First-principles data

interstitial H in amorphous InGaZnO4 (cooled at 270 K/ps), 168-atom sample no. 1, Fermi level at the conduction band minimum, against ½H2 by HSE06 (relaxed in HSE06) (remark: a learned potential made the glass; the activation energy is too high, to judge by measurements) → lowest formation energy plus long-range migration barrier (charge +1) 0.53 eV